Calculated properties

V_O defect in amorphous In-Ga-Mg oxide, In/Ga/Mg = 1/1/1, EF = E_CBM, μ = ½E(O2) by HISS (remark: a learned potential made the glass; not checked against measurements; at some sites another trap is over 1 eV lower) → σ(E_f) over sites, q = 0 0.48 eV